crystal; space group; case; method; remark; formation energy [eV]
ordered Hf0.75Zr0.25C; Pm-3m; neutral Zr vacancy (V_Zr), 32-atom supercell, elemental reference states; HSE06 hybrid DFT; doubtful: it includes the strain energy of another functional's geometry; 10.31